Calculated properties

Formula, Space group, Case, Method, Remark, Electron band mass [mₑ], expt.
diindium trioxide, C2/m, -, GGA-PBEsol, -, 0.15, In2O3 (Ia-3): electron mass = 0.3 m_e (density-of-states)
K1 Li1 O6 Ta2, R3m, -, LAK, -, 1.38, -
gamma-GaSe, R3m, -1.2% biaxial strain in the (0001) plane, r²SCAN, doubtful, 0.33, "unstrained GaSe (hexagonal, P63/mmc): electron mass = 1.6 m_e (along c)"
Al2 Ga2 O8 Si1, Cm, -, LDA, -, 0.37, -
Ge1 Se6 Sn2, -, atomically thin sheet, TPSS, -, 0.30, -
Ba2SrTi3O9, P4mm, -1.6% biaxial strain in the (001) plane, GGA-PBE, -, 0.65, -
La2YAlO6, C2/m, on the lattice of La2ScAlO6, r²SCAN, -, 1.01, -
AgGaSeTe, Cc, -, GLLB-SC, -, 0.07, -
ordered Mg0.25Zn0.75O, Pm, -0.75% biaxial strain in the (010) plane, r²SCAN, -, 0.24, -
Al4P3As, Cm, -, GLLB-SC, doubtful, 0.33, -
S5 Se1 Sn3, P3m1, -0.75% biaxial strain in the (0001) plane, PBE+D3(BJ), -, 0.36, -
Al1 La2 Lu1 O6, Pm, -, r²SCAN, -, 0.61, -
HfSn2S5Se, P3m1, -, PBE+D3(BJ), -, 0.48, -
O6 Pb2 Sb1 Sc1, P4/mmm, -1% uniaxial strain along [110], optB88-vdW, -, 0.32, -
ordered In1.25Ga0.75O3, P1, -, GGA-PBE, -, 0.14, -
C7 Ge1 Si6, R3m, on the lattice of SnSi6C7, GGA-PBE, -, 0.43, -